Calculated properties

formula  symmetry  case  method  result
Ni3Co3Fe(10-10) surface  P63/m  film thickness 11.3 Å  r²SCAN  mean nearest-neighbor separation 2.429 Å; slab thickness d between the centres of the outermost atoms 10.61 Å; minimum distance between any two atoms 2.373 Å
BiZnTi6  P-6m2  neutral Ti-site vacancy (V_{Ti}) (site 1 of 2), 24-site supercell, all Δμ = 0 relative to the elemental phases  r²SCAN  E_f 1.38 eV
Zr3Ir2AuAl3  P-62m  -  GGA-PBEsol  formation energy from the elements -0.83 eV atom⁻¹
TiZn3  -  (0001) film, about 8 Å thick, with Cd for the outermost Zn  r²SCAN  total magnetic moment per atom 0.24 μ_B/atom